Simulation summary

With DFT-r2SCAN, we obtain for SrZnGa (P63/mmc) a shear modulus of 22 GPa and a Young's modulus of 55 GPa.

With DFT-r2SCAN, we obtain for hexagonal AlNiHf (P-62m) a shear modulus of 84 GPa and a Young's modulus of 215 GPa.

With DFT-r2SCAN, we obtain for orthorhombic Ba3PBr3 (Cmmm) a shear modulus of 12 GPa and a Young's modulus of 32 GPa.

With r2SCAN+rVV10, we obtain for orthorhombic Cs2S3 (Cmc21) a shear modulus of 7 GPa and a Young's modulus of 19 GPa.